Within r2SCAN on r2SCAN+rVV10 geometries, a surface O atom (bonded to H and Hf, and to Al of the adsorbate; 0.1 Å above the adsorbate-free surface's top heavy atom) beside the adsorbed product of the step O-AlMeCl* + H2O → O-AlCl(OH)* + CH4 (earlier: AlMe2Cl monomer binds at O-H and loses Me as CH4) on hydroxylated monoclinic HfO2(-111) surface (2.3 terminal OH/nm², 2.3 bridging OH/nm²) (at a coverage of 0.76/nm²) (remark: the product may have lower forms) is found to have a Bader effective charge of oxygen in the ground state of -1.42 e and a net Bader charge of the core-ionized oxygen atom, core-hole charge included of -0.86 e. An N atom (in a molecule with no bond to the surface; bonded to 2 C and Hf; accepting an H bond from O; one of 4 alike) of intact adsorbed Hf(NEt2)4 on silanol-terminated SiO2 (α-cristobalite, (101) face) with 4.9 single ≡Si–OH sites per nm² (at a coverage of 0.61/nm²) was studied in PBEsol ΔSCF on r2SCAN+rVV10 geometries (remark: not checked against measurements; at best metastable, as a reacted form is lower), where its N 1s XPS chemical shift relative to N bonded to 2 C and Hf in gaseous TDEAH, Hf(NEt2)4 equals 0.25 eV. Within HSE06 ΔSCF on r2SCAN geometries, an O atom (of a hydroxyl; neighbours Zn at 2.14 Å (which has 4 O), In at 2.22 Å (6 O), Zn at 2.23 Å (5 O); H at 0.965 Å; 0.97 Å from the defect) at interstitial H (charge -1; as a hydroxyl; nearest metals Ga at 2.6 Å, In at 2.7 Å, In at 2.7 Å, Zn at 2.8 Å and Zn at 2.8 Å) in a-In–Ga–Zn–O with cation ratio In:Ga:Zn = 3:1:2 (remark: a learned potential made the glass; metals trap two of the electrons, and in HSE06 such forms are almost never as stable as charge +1; includes a lasting rearrangement of the glass; without the cell's charged background, about 0.2 eV higher per unit of positive charge) is found to have an O 1s core-level shift (CLS) from the mean O binding energy in the pristine film of 1.23 eV. Within HISS, Ag interstitial near the amorphous HfO2/amorphous InGaZn4O7 interface (3.7 Å from interface 2 on the a-InGaZn4O7 side, q = +5: 4 O neighbours, q = +1: 3 O + 3 Zn neighbours) (remark: one site in one model; includes a wider rearrangement of the stack; involves a charge at which the stack's own anions bond to each other; the defect moves or rebonds away from this site; its depth differs with its charge) is found to have a defect effective U parameter centered on charge state +3 of 0.98 eV and a defect effective U parameter centered on charge state +2 of -1.11 eV.